First-principles data

## Ti3PdC2 (No. 194)
r²SCAN results
formation energy: -0.86 eV/atom

## BaCuZn (No. 194)
r²SCAN results
formation energy: -0.10 eV/atom

## Li2Ga3VO8 (No. 1)
r²SCAN results
formation energy: -2.20 eV/atom

## Ba2AcMoO6 (P21/c)
r²SCAN+U results
formation energy: -2.94 eV/atom

## MgPd2Ga5 (Immm)
r²SCAN results
formation energy: -0.34 eV/atom

## YInSe2 (No. 160)
r²SCAN+rVV10 results
formation energy: -1.48 eV/atom

## BaSr7MnFe7O24 (No. 160)
r²SCAN+U results
formation energy: -2.26 eV/atom

## La2Pt9Zn (No. 65)
r²SCAN results
formation energy: -0.87 eV/atom

## K3LiZn2F8 (No. 164)
r²SCAN results
formation energy: -2.81 eV/atom

## Au2ZrTe3 (P21/m)
r²SCAN+rVV10 results
formation energy: -0.51 eV/atom

## calcioaravaipaite (Ca2PbAlF9)
r²SCAN+rVV10 results
formation energy: -3.80 eV/atom

## BaInGe2 (No. 62)
r²SCAN results
formation energy: -0.41 eV/atom

## Zr4FeSi (No. 124)
r²SCAN results
formation energy: -0.39 eV/atom

## C17H11NO (No. 7)
r²SCAN+rVV10 results
formation energy: 0.02 eV/atom

## Pb5Cu2(CO3)(SO4)3(OH)6 (Pmn21)
r²SCAN+U+rVV10 results
formation energy: -1.42 eV/atom

## LiBa4Pu3O12 (No. 12)
r²SCAN results
formation energy: -3.09 eV/atom

## C6H14O (No. 12)
r²SCAN+rVV10 results
formation energy: -0.26 eV/atom

## Y2GaAs (No. 63)
r²SCAN results
formation energy: -1.27 eV/atom

## Hf7B6CN2 (No. 65)
r²SCAN results
formation energy: -1.20 eV/atom

## Tl3LaTm2Se6 (No. 12)
r²SCAN+rVV10 results
formation energy: -1.60 eV/atom

## ScPd4Au (No. 65)
r²SCAN results
formation energy: -0.62 eV/atom

## Y6Ru5Cu (No. 71)
r²SCAN results
formation energy: -0.31 eV/atom

## Ba14Rh3Au6 (Cm)
r²SCAN results
formation energy: -0.50 eV/atom

## Ba4YZn5 (No. 123)
r²SCAN results
formation energy: -0.18 eV/atom